{"formula": "CCHC(C)CHCCHC* dissociation into CHCCHC(C)CHC* and C* on Ru(101̄1)", "xc": "RPBE//rev-vdW-DF2", "forward activation barrier from the adsorbed reactant [eV]": 1.26}
{"formula": "the reaction NH2* → NH* + H* on Si-terminated TaSi2(10-12)", "xc": "RPBE//rev-vdW-DF2", "remark": "the surface itself rearranges", "forward activation barrier from the adsorbed reactant [eV]": 1.45}
{"formula": "reaction Si(CH3)3(N(CH3)2)* → Si(CH3)2(N(CH3)2)* + CH3* on Mo(110)", "xc": "r2SCAN+rVV10//rev-vdW-DF2", "remark": "the same calculation in rev-vdW-DF2 missed its lab check", "forward activation barrier from the adsorbed reactant [eV]": 0.48, "apparent activation barrier, referenced to the gas-phase reactant [eV]": -0.84}
{"formula": "CH₃CH₂CH₂_ads → CH₃CHCH₂_ads + H_ads on aluminum-terminated Al₃Ta(110)", "xc": "optB88-vdW//rev-vdW-DF2", "remark": "the same calculation in rev-vdW-DF2 missed its lab check", "forward activation barrier from the adsorbed reactant [eV]": 1.08}
{"formula": "the reaction CHCHCCHC* → CHCCHC* + CH* on Co(0001)", "xc": "RPBE//rev-vdW-DF2", "forward activation barrier from the adsorbed reactant [eV]": 1.21}
{"formula": "the reaction Al(acac)Cl* → AlCl* + acac* on Al/Co-terminated CoAl(110)", "case": "acac: acetylacetonate", "xc": "rev-vdW-DF2", "remark": "this method missed its lab check; the program warned about an electronic state; DFT didn't follow the whole path", "forward activation barrier from the adsorbed reactant [eV]": 0.78}
{"formula": "CH₃C(CH)C(CH₂)CH₂_ads → CH₃C(C)C(CH₂)CH₂_ads + H_ads on aluminum-terminated RuAl(100)", "xc": "optB88-vdW//rev-vdW-DF2", "remark": "the same calculation in rev-vdW-DF2 missed its lab check", "forward activation barrier from the adsorbed reactant [eV]": 1.58}
{"formula": "CH₃NC(ads) → CH₂NC(ads) + H(ads) on Si-terminated RhSi(011) (MnP type, axes b < a < c)", "xc": "optB88-vdW//rev-vdW-DF2", "remark": "the same calculation in rev-vdW-DF2 missed its lab check", "forward activation barrier from the adsorbed reactant [eV]": 1.25}
{"formula": "the reaction AlHI2* → AlI2* + H* on Al/Sc-terminated Al3Sc(111)", "xc": "rev-vdW-DF2", "remark": "this method missed its lab check", "forward activation barrier from the adsorbed reactant [eV]": 0.31, "apparent activation barrier, referenced to the gas-phase reactant [eV]": -1.93}
{"formula": "surface reaction CH₂CHCH₂* → CH₂CCH₂* + H* on the Ni-terminated δ-Ni₂Si(100) surface (axes b < a < c)", "xc": "optB88-vdW//rev-vdW-DF2", "remark": "the same calculation in rev-vdW-DF2 missed its lab check", "forward activation barrier from the adsorbed reactant [eV]": 1.36}
{"formula": "SiClF₃_ads → SiClF₂_ads + F_ads on silicon-terminated Mo₃Si(110)", "xc": "optB88-vdW//rev-vdW-DF2", "remark": "the same calculation in rev-vdW-DF2 missed its lab check", "forward activation barrier from the adsorbed reactant [eV]": 0.66, "apparent activation barrier, referenced to the gas-phase reactant [eV]": 0.30}
{"formula": "the reaction C6H6* → cyclo[CCHCHCHCHCH]* + H* on Ni(111)", "xc": "RPBE//rev-vdW-DF2", "forward activation barrier from the adsorbed reactant [eV]": 1.38, "apparent activation barrier, referenced to the gas-phase reactant [eV]": 1.37}
{"formula": "Pt(CH₃)₂(CO)₂* → Pt(CH₂)(CH₃)(CO)₂* + H* step on the Si-terminated PtSi(011) slab (axes b < a < c)", "xc": "r2SCAN+rVV10//rev-vdW-DF2", "remark": "the same calculation in rev-vdW-DF2 missed its lab check; the barrier may be too low, as DFT didn't follow the whole path; it probably has a faster way to split", "forward activation barrier from the adsorbed reactant [eV]": 0.60, "apparent activation barrier, referenced to the gas-phase reactant [eV]": -1.03}
{"formula": "the reaction hfac* → CHC(CF3)O* + CF3CO* on Rh(211)", "case": "hfac: hexafluoroacetylacetonate", "xc": "RPBE//rev-vdW-DF2", "forward activation barrier from the adsorbed reactant [eV]": 0.41}
{"formula": "CH₃CH(CH₃)NCH₂(ads) → CH₃CH(CH₃)NCH(ads) + H(ads) on NiSi(111) with mixed Ni/Si termination", "xc": "rev-vdW-DF2", "remark": "this method missed its lab check", "forward activation barrier from the adsorbed reactant [eV]": 0.80, "apparent activation barrier, referenced to the gas-phase reactant [eV]": -1.70}
{"formula": "reaction Ti(N(CH3)2)2(Cp)* → Ti(N(CH3)2)2* + (Cp)* on Si-terminated TiSi(210) (axes b < c < a)", "xc": "RPBE//rev-vdW-DF2", "remark": "the saddle has no imaginary mode on a rigid slab; the surface itself rearranges; DFT didn't follow the whole path", "forward activation barrier from the adsorbed reactant [eV]": 0.59}
{"formula": "reaction chd* → cyclo[CH2CHCHCHCHCH]* + H* on Ru/Si-terminated CsCl-type RuSi(110)", "case": "chd: 1,3-cyclohexadiene", "xc": "rev-vdW-DF2", "remark": "this method missed its lab check", "forward activation barrier from the adsorbed reactant [eV]": 0.89, "apparent activation barrier, referenced to the gas-phase reactant [eV]": -0.64}
{"formula": "Al(C₂H₅)₂F_ads → Al(C₂H₅)₂_ads + F_ads on aluminum-terminated Al₃Ti(110)", "xc": "r2SCAN+rVV10//rev-vdW-DF2", "remark": "the same calculation in rev-vdW-DF2 missed its lab check", "forward activation barrier from the adsorbed reactant [eV]": 0.59, "apparent activation barrier, referenced to the gas-phase reactant [eV]": -0.95}
{"formula": "CH₃N(CH₃)CH₂CN(CH₂)CH₃* → CH₃N(CH₂)CCH₂* + N(CH₃)₂* on Si-terminated NiSi₂(111)", "xc": "optB88-vdW//rev-vdW-DF2", "remark": "the same calculation in rev-vdW-DF2 missed its lab check", "forward activation barrier from the adsorbed reactant [eV]": 0.53}
{"formula": "the reaction Hacac* → acac* + H* on Al/Rh-terminated RhAl(110)", "case": "Hacac: acetylacetone (enol), acac: acetylacetonate", "xc": "RPBE//rev-vdW-DF2", "remark": "the reactant is unbound in this method, so this means little", "forward activation barrier from the adsorbed reactant [eV]": 0.42}
{"formula": "fragmentation of surface-bound (CH₃)₂NNH₂ into surface-bound N(CH₃)₂ and NH₂ on the (001) face of beta-Mo₂N terminated by molybdenum and nitrogen", "xc": "rev-vdW-DF2", "remark": "this method missed its lab check", "forward activation barrier from the adsorbed reactant [eV]": 0.19, "apparent activation barrier, referenced to the gas-phase reactant [eV]": -1.66}
{"formula": "the reaction Al(CH3)2* → Al(CH3)* + CH3* on Al/Ni-terminated NiAl(110)", "xc": "r2SCAN+rVV10//rev-vdW-DF2", "remark": "the same calculation in rev-vdW-DF2 missed its lab check", "forward activation barrier from the adsorbed reactant [eV]": 0.36}
{"formula": "dissociation of adsorbed NH₂ into adsorbed NH and H on Si/Ti-terminated C54 TiSi₂(131) (a < b < c setting)", "xc": "rev-vdW-DF2", "remark": "this method missed its lab check", "forward activation barrier from the adsorbed reactant [eV]": 1.07}
{"formula": "CHC* dissociation into CH* and C* on the Co/Si-terminated CoSi₂(110) surface", "xc": "r2SCAN+rVV10//rev-vdW-DF2", "remark": "the same calculation in rev-vdW-DF2 missed its lab check", "forward activation barrier from the adsorbed reactant [eV]": 1.88}